Calculated properties

Formula, Space group, Method, N(EF) [per eV per atom]
Rh2PtZn, I-4m2, r²SCAN, 0.79
Nb2Ni3Ir3, Pmmm, r²SCAN, 0.41
SrLaPd₂As₂, P3̄m1, r²SCAN, 0.24
La₄ZnGaN, Cmcm, r²SCAN, 0.23
La₄SnBi₂Te, I4̄m2, r2SCAN+rVV10, 0.16
ordered USe₀.₅S₀.₅, R3̄m, r²SCAN, 0.57
HfPd₁₄Al, P4/mmm, r²SCAN, 0.84
Rh₂TaGe, I4/mmm, r²SCAN, 0.52
Au₆Zn₈In, R3̄, r²SCAN, 0.30
Sc₂AsS, P6₃/mmc, r²SCAN, 0.47
Hf₄Cu₂S, C2/m, r²SCAN, 0.64
WPd₉Zn₂, P4/mmm, r²SCAN, 0.58
Sr₂MgAg₃Bi₄, P4̄m2, r2SCAN+rVV10, 0.13
CuAuGa₂Se₄, I4̄2m, r²SCAN, 0.005
Nb₆NiC₄, Cmcm, r²SCAN, 0.47
NbMnIr₂, P4/mmm, r²SCAN, 0.69
Mg₅Zr₃, Cmmm, r²SCAN, 0.66
Y₄SbAsSe₂, P2/m, r2SCAN+rVV10, 0.36
Y₂Pd₉Sn, P4/mmm, r²SCAN, 0.33
HfZrFe10, Pmmm, r²SCAN, 0.48
HfInBi₂, R3̄m, r2SCAN+rVV10, 0.35
CaIrP, I4₁md, r²SCAN, 0.45
CaLaCu2Ge4, Amm2, r²SCAN, 0.30
Sc₃AuZn, Cmcm, r²SCAN, 0.56
zirconium monogermanide, Fm3̄m, r²SCAN, 0.20
ScPd₃Al₂, P4/mmm, r²SCAN, 0.42
Zr₂AgC, Cmcm, r²SCAN, 0.66
Rh₂NiSi, Fm3̄m, r²SCAN, 0.55
FePd₂Ag, R3m, r²SCAN, 0.55
Ir₂Zn₂Ga, P4/mbm, r²SCAN, 0.28
LaYCo₃, Cmcm, r²SCAN, 0.38
Sr₃Mg₂Ga₄, C2/m, r²SCAN, 0.47